Simulation summary

La/Nb-codoped ZrO2 in the antipolar Pbca phase, 6.25 cation% La and 6.25 cation% Nb, stress-free, one quasi-random Zr28La2Nb2O64 cell by LDA (remark: not checked against measurements) → smallest of the three pseudocubic lattice parameters 5.022 angstrom, intermediate pseudocubic lattice parameter 5.062 angstrom, maximum pseudocubic lattice parameter 5.224 angstrom
t-phase ZrO2 (space group P42/nmc) with 12.5 cation% Ti, clamped to the polar phase's (001) plane at 0% biaxial strain, in its own lowest orientation, one quasi-random Zr28Ti4O64 cell by LDA (remark: not checked against measurements) → smallest of the three pseudocubic lattice parameters 4.971 angstrom, intermediate pseudocubic lattice parameter 5.020 angstrom, maximum pseudocubic lattice parameter 5.186 angstrom